DFT results

Bis(cyclopentadienyl)dihydridomolybdenum adsorbed on a full inhibitor layer of butanethiol (bound by BuSH → C4H9S* + ½ H2; 5.9 per nm²), less one molecule per cell, on bare Mo(110) surface (1.54 nm² cell, gas at 10 Pa) was studied in transition-state theory on r2SCAN+rVV10 (remark: not checked against measurements; with estimated vibrations), where its lg θ$_{eq}$ for molecular adsorption at 250 °C, with no reactions considered equals -9.2.

Within r2SCAN, an ordered alloy formed by replacing 1 out of every 16 Si atoms with Se in Si [Fd-3m, no. 227] (neutral Si15Se cell of symmetry F-43m, in shear on (111) along [11-2], other stresses relaxed) is found to have a change in volume when sheared to 21% strain of -1.7 %, a change in volume when sheared to 24.5% strain of -2.3 %, a change in volume when sheared to 28% strain of -3.0 %, a change in volume when sheared to 31.5% strain of -3.7 %, a change in volume when sheared to 35% strain of -4.5 % and a change in volume when sheared to 36.8% strain of -4.9 %.

Within HSE06 on r2SCAN geometries, a Zn atom (bonded to 5 O at 1.98 to 2.42 Å) in amorphous In-Ga-Zn oxide (In:Ga:Zn = 3:1:2) (defect-free, quenched sample 5) (remark: such values missed their lab check; a learned potential made the glass; the sign means little, as η is near 1) is found to have a ⁶⁷Zn quadrupolar coupling constant C_Q of -8.2 MHz.

the product complex of the gas-phase ligand exchange Rh(CH2CHCH2)3 + AlH3 → RhH(CH2CHCH2)2 + AlH2(CH2CHCH2) (singlet) was studied in r2SCAN-D4//ωB97X-D3(BJ) (remark: not checked against measurements), where its relative enthalpy ΔH at 298 K (isolated reactants taken as zero) equals -157.0 kJ/mol.

Within r2SCAN, ZrO$_{2}$ (polar orthorhombic Pca2₁) doped with Mg on 3.12% of the cation sublattice and charge-balanced by vacancies on 1.56% of O sites ((111) film at -2% biaxial strain, one quasi-random Zr31MgO63 cell, single domain, axis 1 the long one and 3 along the polarization as counted from fluorite) (remark: not checked against measurements) is found to have an effective thin-film piezoelectric coefficient d$_{33}$,f (substrate-clamped, along the surface normal) of -4.09 pm/V.

Si/Sn co-doped tetragonal HfO$_{2}$ (P42/nmc) with 3.12% Si and 3.12% Sn on the cation sites (stress-free, one quasi-random Hf30SiSnO64 cell) was studied in PBEsol (remark: not checked against measurements; the tetragonal cell is distorted, and is tetragonal only on average), where its shortest edge length of the pseudo-cubic unit cell equals 5.043 Å, its intermediate pseudocubic lattice parameter equals 5.060 Å and its longest cell edge in the pseudocubic setting equals 5.186 Å.

the second intermediate in the aqueous cleavage of the Si-H bond of Si(SiH3)(OH)2-H (a cluster model of silicon) by OH⁻ (3 further explicit waters, etchant at 1 mol/L, associative path; at this point: with the bond broken and a new group on the center) was studied in ωB97M-V/SMD//B3LYP-D4, where its IAO-derived charge of the silicon center equals 1.53 e and its IAO charge on the leaving H equals -0.53 e.

Within rev-vdW-DF2//r2SCAN+rVV10, SiMe3(NMe2) adsorbed on 4H-SiC(0001), with one OH on each top Si atom (coverage 1.02 per nm², intact) (remark: not checked against measurements; an idealized termination) is found to have an adsorbate binding energy E$_{b}$ (more negative = stronger binding) of -0.55 eV.

Within PBE0-D3(BJ)//ωB97X-D3(BJ), gaseous Ir(allyl)(CO)2 (name: (allyl)dicarbonyliridium) (remark: not checked against measurements) is found to have a vertical ionization potential of 8.13 eV, an adiabatic ionization potential of 8.04 eV, a vertical electron affinity (VEA) of 0.39 eV, an AEA of 0.70 eV and a VDE of the anion of 0.94 eV.

Within ωB97M-V//ωB97X-D3(BJ), the gas-phase dissociation AlCl(OMe)⁺ → AlCl⁺ + OCH3 (remark: not checked against measurements) is found to have an E$_{diss}$ at 0 K of 4.65 eV.

Within r2SCAN, a Si interstitial defect in rhombohedral AlF$_{3}$ (remark: the spin is unsure; a lower state may be missing; this charge state isn't settled) is found to have a local magnetic moment on the Si atom in charge state -1, within its PAW sphere of 0.28 Bohr magnetons.

a Pca2_1 ZrO$_{2}$ (101) slab in vacuum (8 cation layers) (polar axis c, with 1 × (O replaced by 2 F) on each face per 37 Å² cell, faces named by its polarization as cut) was studied in r2SCAN on r2SCAN+rVV10 geometries (remark: not checked against measurements), where its ΔE$_{bulk}$ of the parent phase relative to the m-phase (P21/c) equals 50.0 meV per cation.

Within PBE0-D3(BJ)//ωB97X-D3(BJ), the dissociation of SnOBr$_{2}$ into SnBr$_{2}$ and O in the gas phase (remark: not checked against measurements) is found to have a bond strength (BDE, 0 K) of 2.27 eV.

An H atom (neighbours Ga at 1.61 Å (which has 4 O); nearest O at 2.64 and 2.81 Å) at an O vacancy holding one H (charge +1; as H on metal; the missing O was bonded to 3 Ga; nearest metals Ga at 1.9 Å, Ga at 2.3 Å, Ga at 2.3 Å, Zn at 2.5 Å and Ga at 3.4 Å) in amorphous In-Ga-Zn oxide (In:Ga:Zn = 1:2:1) was studied in HSE06 on r2SCAN geometries (remark: such values missed their lab check, which had only other elements; a learned potential made the glass), where its ²H QCC (C_Q) equals 0.066 MHz and its electric field gradient asymmetry parameter equals 0.17.

monoclinic (P21/c) HfO2 with Y on 6.25% of the cation sites, Gd on 6.25% of the cation sites and compensating vacancies on 3.12% of the O sites (stress-free, one quasi-random Hf28Y2Gd2O62 cell) was studied in PBEsol, where its direction-averaged clamped-strain static permittivity equals 18.1, its lowest principal low-frequency permittivity at constant strain, electronic plus ionic equals 15.7, its ε$_{2}$^S (static, ε$_{1}$^S ≤ ε$_{2}$^S ≤ ε$_{3}$^S, principal values) equals 18.5 and its ε$_{max}$^S (static, largest principal value) equals 20.2.

HfCl$_{4}$⁻ formation from gaseous HfCl$_{4}$(C$_{2}$H$_{4}$) by electron-induced dipolar dissociation with loss of C$_{2}$H$_{4}$⁺ was studied in PBE0-D3(BJ)//ωB97X-D3(BJ) (remark: not checked against measurements), where its minimum energy thermochemically required for the reaction at 0 K equals 9.29 eV.

scission of surface-bound Co(CO)$_{3}$(NO) into surface-bound Co(CO)$_{3}$ and NO on Co(0001) was studied in harmonic transition-state theory on optB88-vdW//rev-vdW-DF2 (remark: the same calculation in rev-vdW-DF2 missed its lab check on barriers; a ligand is bound by another atom than usual; it probably has a faster way to split), where its log10 of the forward rate constant in s⁻¹ at 200 °C equals 10.9, its log10 of the forward rate constant in s⁻¹ at 300 °C equals 11.3, its log10 of the forward rate constant in s⁻¹ at 400 °C equals 11.6 and its log10 of the site-normalized backward rate constant in s⁻¹ at unit coverages, 300 °C equals 8.3.

Within harmonic transition-state theory on RPBE//rev-vdW-DF2, MoO$_{2}$Cl$_{2}$* + H* → MoO$_{2}$Cl* + HCl* on the Mo/N-terminated β-Mo$_{2}$N(001) surface (remark: probably too high; only an estimate, as no saddle converged) is found to have a log10 of the forward rate coefficient in s⁻¹ per surface site at 200 °C, for unit coverages of the reactants of -9.5, a log10 of the forward rate coefficient in s⁻¹ per surface site at 300 °C, for unit coverages of the reactants of -5.2, a log10 of the forward rate coefficient in s⁻¹ per surface site at 400 °C, for unit coverages of the reactants of -2.1 and a log10 of the site-normalized backward rate constant in s⁻¹ at unit coverages, 300 °C of 11.7.

the dissociation AlH$_{2}$(Me-amd)* → AlH$_{2}$* + Me-amd* on the Al/Sc-terminated Al$_{3}$Sc(111) surface (Me-amd: N,N'-dimethylacetamidinate) was studied in r2SCAN+rVV10//rev-vdW-DF2 (remark: this method puts whole depositions too far uphill), where its energy of reaction with all species adsorbed separately equals -0.43 eV.

Within rev-vdW-DF2, a pseudomorphic V overlayer on Co(0001) (remark: the same calculation in r2SCAN+rVV10 missed its lab check on wetting; a layer relaxed to another structure in this method) is found to have an E$_{buried}$ − E$_{overlayer}$ per film atom, for the first monolayer under the top substrate layer of -0.34 eV.

a single Mo adatom on graphene was studied in rev-vdW-DF2 (remark: the same calculation in r2SCAN+rVV10 missed its lab check on metal adatoms; functionals disagree on its spin), where its adatom binding energy relative to the free atom (negative = bound) equals -0.482 eV.

A Ga atom (bonded to 5 O at 1.85 to 1.98 Å) in Ga$_{2}$O$_{3}$ in the amorphous phase (defect-free, quenched sample 2) was studied in r2SCAN with semicore states (remark: such values missed their lab check; a learned potential made the glass), where its nuclear quadrupole coupling constant C_Q of ⁷¹Ga equals -6.9 MHz.

Within transition-state theory on HSE06-D3(BJ)//r2SCAN+rVV10, (cyclopentadienyl)tris(dimethylamido)hafnium adsorbed on a full inhibitor layer of pivalic acid (bound by tBuCOOH + NH2* → C5H9O2* + NH3; 3.4 per nm²) on non-crystalline Si$_{3}$N$_{4}$ with 4.3 surface NH$_{2}$ and 4.3 surface NH per square nanometer (1.16 nm² cell, gas at 10 Pa) (remark: not checked against measurements; one patch of a glass that a learned potential made; the slab has a lower form; with estimated vibrations) is found to have a lg θ$_{eq}$ for molecular adsorption at 250 °C, with no reactions considered of -8.9.

Within r2SCAN+rVV10//rev-vdW-DF2, adsorbed CH$_{3}$C(CH)OH on Si-terminated CoSi$_{2}$(111) (remark: the same calculation in rev-vdW-DF2 missed its lab check) is found to have an E$_{f}$ [CH$_{4}$(g)/H$_{2}$O(g)/H$_{2}$(g) reference] of 2.83 eV.

SiH(CH$_{3}$)$_{3}$(a) → Si(CH$_{3}$)$_{3}$(a) + H(a) on the Ru(0001) facet was studied in optB88-vdW//rev-vdW-DF2 (remark: not checked against measurements), where its energy of reaction with all species adsorbed separately equals -1.14 eV.

Within RPBE, platinum cluster (n = 3) on a bare TaN(100) substrate in the distorted cubic phase (lowest form found, unreacted with the surface) (remark: the same calculation in r2SCAN+rVV10 missed its lab check; rests on an intact structure that is metastable against reacting with the surface; a soft, vacancy-free slab, unlike the real crystal) is found to have a binding energy of one atom to the rest of the adsorbed cluster, relative to an isolated adatom (positive if bound) of 0.85 eV.

H(ads) on Ir(111) with an existing NH coverage of 7.8 nm⁻² (1.03 nm² cell) was studied in optB88-vdW//rev-vdW-DF2 (remark: the same calculation in rev-vdW-DF2 missed its lab check on clean surfaces), where its H$_{2}$(g)-referenced formation energy equals -0.47 eV and its adsorption energy relative to that on the clean surface (positive = destabilized) equals 0.00 eV.

thermal ALD of NiSi on Ni/Si-terminated NiSi(111) from Ni(Me-amd)2, then SiHCl3, then H2 (doses: 10 Pa for 2 s then 100 Pa for 10 s then 100 Pa for 10 s, with 5 s purges, Me-amd: N,N'-dimethylacetamidinate) was studied in a mean-field microkinetic model on optB88-vdW//rev-vdW-DF2 (worse than guessing on published processes) (remark: this model missed its lab check; growth from the precursor alone may be false; the precursor already loosens a ligand as it lands; the model has no sink for the precursor's carbon, so any that stays limits growth; no growth of NiSi, with solid C favoured; that may be false, as this functional puts deposition too far uphill), where its net Ni gain per ALD cycle at a substrate temperature of 100 °C equals 0.00 atoms/nm² and its net Si gain per ALD cycle at a substrate temperature of 100 °C equals 0.00 atoms/nm².

Within PBE0-D3(BJ)//ωB97X-D3(BJ), the gas-phase dissociative electron attachment e⁻ + AuMe3(PMe3) → AuMe2(PMe3)⁻ (as loosely held pieces) + CH3 (remark: not checked against measurements) is found to have a minimum energy thermochemically required for the reaction at 0 K of 0.58 eV.

the gas-phase dissociative electron attachment e⁻ + HfH2Cl → HfHCl + H⁻ was studied in r2SCAN-D4//ωB97X-D3(BJ) (remark: not checked against measurements), where its minimum energy thermochemically required for the reaction at 0 K equals 2.53 eV.

An O atom (neighbours Zn at 1.99 Å (which has 4 O), In at 2.12 Å (5 O), In at 2.16 Å (5 O)) in amorphous indium gallium zinc oxide with an atomic ratio of In:Ga:Zn = 5:1:6 (defect-free, quenched sample 2, 1 eV broadening, energy scale calibrated to ZnO's measured peak) was studied in LAK with a full core hole on r2SCAN geometries (remark: such values missed their lab check; a learned potential made the glass), where its oxygen K-edge XAS onset (0.25 Mb cross-section threshold) equals 530.96 eV, its O K-edge XAS intensity-weighted average energy (IWAE, 528–548 eV) equals 538.18 eV, its E$_{peak}$ (O K-edge XAS, peak 1 of 3) equals 532.5 eV, its photon energy of O K-edge absorption peak 2 of 3 equals 538.9 eV and its oxygen K-edge NEXAFS peak position (3rd peak out of 3) equals 542.1 eV.

The reaction Si-CH3 + HF → Si-F + CH4 of one molecule with one Si-CH3 bond in amorphous porous organosilicate (SiCOH) with a 2:3 molar ratio of methyl groups to silicon (Si$_{27}$C$_{18}$O$_{45}$H$_{54}$ structural model) (at one 1.84 Å bond picked as typical, with the attacked Si bonded to 3 O and 1 C, and the leaving C to 3 H and 1 Si at angles of 110°, 111° and 112° to the bond, at the transition state) was studied in r2SCAN+rVV10 (remark: the glass is a bond-switching model), where its imaginary frequency ν‡ with the rest of the glass network frozen equals 726 cm^-1, its Si···C separation of the attacked centre and the leaving atom equals 2.09 Å, its Si···F separation of the attacked centre and the guest molecule's F equals 1.95 Å, its F(molecule)–H(transferred) distance equals 1.22 Å and its distance between the leaving-group carbon and the transferring hydrogen equals 1.31 Å.